amorphous Si2N2O, reaction Si-N + H2O → Si-OH + H-N of one molecule with one Si-N bond, at one 1.75 Å bond picked as typical, with the attacked Si bonded to 1 O and 3 N, and the leaving N to 3 Si at angles of 87° and 134° to the bond by transition-state theory on r²SCAN+rVV10 (remark: not checked against measurements; a learned potential made the glass; other bonds change too; the attacked bond doesn't fully break; no tunnelling or back reaction) -> log10 of the rate per bond in s⁻¹ (in equilibrium with the gas at 1 bar, 400 °C) -13.7, log10 of the rate per bond in s⁻¹ (in equilibrium with the gas at 1 bar, 900 °C) -5.7
amorphous HfSiO4 network, reaction Hf-O + H2O → Hf-OH + H-O of one molecule with one Hf-O bond, one representative bond of length 2.24 Å between the attacked Hf (bound to 6 O) and the departing O (bound to 1 Si and 2 Hf, at 104° and 127° to the bond) by transition-state theory on r²SCAN+rVV10 (remark: not checked against measurements; a learned potential made the glass; other bonds change too; the search is unsure in glasses with a metal; the attacked bond doesn't fully break; no tunnelling or back reaction) -> log10 of the rate per bond in s⁻¹ (in equilibrium with the gas at 1 bar, 400 °C) 2.6, log10 of the rate per bond in s⁻¹ (in equilibrium with the gas at 1 bar, 900 °C) 3.6